{"formula": "YMn2Co3", "sg": "P6/mmm", "xc": "DFT-r2SCAN", "modulus of rigidity (G) [GPa]": 54, "modulus of elasticity in tension [GPa]": 141}
{"formula": "MoMn5C3", "sg": "Cm, #8", "xc": "DFT-r2SCAN", "modulus of rigidity (G) [GPa]": 90, "modulus of elasticity in tension [GPa]": 229}
{"formula": "Bi2Mg10Te7", "sg": "C2", "xc": "r²SCAN+rVV10", "modulus of rigidity (G) [GPa]": 14, "modulus of elasticity in tension [GPa]": 37}
{"formula": "ScCrSi", "sg": "P4/nmm, #129", "xc": "DFT-r2SCAN", "modulus of rigidity (G) [GPa]": 65, "modulus of elasticity in tension [GPa]": 159}